DFT results

O on N's site in a stack of monoclinic HfO2(001) between TiN(111) electrodes, 0.8 Å from the electrode's outer plane at interface 1, at a site bonded to 6 Ti, 6.3×10¹³ per cm²
functional: HSE06
remark: one site in one model; the defect moves or rebonds away from this site; far spins add noise; not checked against measurements
defect formation energy at the electrode Fermi level, referenced to O2 and N2 molecules: -1.47 eV